First-principles data

CuFeBr2I2 in P1, no. 1, (010)-plane biaxial strain: -1% | HSE06 hybrid DFT | maximum first-shell Br–neighbour separation r_max: 2.493 Å | lattice strain perpendicular to the (010) planes: 0.632 %
O2BrF in Cc, no. 9, P = 3 GPa | HSE06+D3 | maximum first-shell Br–neighbour separation r_max: 1.598 Å | volumetric change: -15.86 %